Computed values

[r2SCAN on r2SCAN+rVV10 geometries] bare (100)-oriented copper surface, N atom (bonded to 2 C and Hf, and to Cu of the surface; one of 3 alike) of intact adsorbed HfCp(NMe2)3, coverage 0.99 per nm²: initial-state Bader charge of N (no core hole) = -1.25 e, Bader charge on N in the core-hole state, including the charge of the hole = -1.20 e, Bader electron gain ΔN of the adsorbate in response to core ionization (overestimates the transferred charge) = 0.60, CLS_max − CLS_min for N 1s over like atoms (initial state) = 0.07 eV
[r2SCAN meta-GGA] monoclinic HfO2 (space group P21/c), Ba on Hf's site next to Sr on Hf's site, in its lowest form at each charge (remark: the pair may not be bound; its two charges lie on unlike sites or axes; not checked against measurements): ε(2-/4-) − Ev = 1.35 eV, shift per unit pressure of the (-2/-4) defect level measured from the valence band edge, ET − EV = -27 meV/GPa, pressure coefficient of EC − ε(-2/-4) = 32 meV/GPa
[HISS] α-Al2O3 (space group R-3c), Ta on Al's site, net spin 3 μB at charge -1 and 2 μB at charge -2 (remark: one vibration describes it poorly; such values missed their lab check): Huang-Rhys parameter for charge state -1, from the relaxed geometry of charge state -2 = 50, 1D effective phonon energy ħΩ, charge -1, -1/-2 CCD = 45 meV, 1D effective phonon energy ħΩ, charge -2, -1/-2 CCD = 51 meV, emission FWHM at 0 K for hole capture in charge state -2 = 0.60 eV
[r2SCAN+rVV10] otherwise H-terminated Ge(001)-2×1, band of the antisymmetric stretch of H bonded to B and Ge (mixed with the symmetric stretch of H bonded to B and Ge; one mode per cell) at the reacting site after the step B2H6(g) → BH3* + BH3(g) (at the two atoms of one dimer (bare Ge and bare Ge)), 2.6 nm² cell (remark: not checked against measurements; the product may have lower forms): absolute IR intensity A per cell (E-field perpendicular to the surface) = 15 km/mol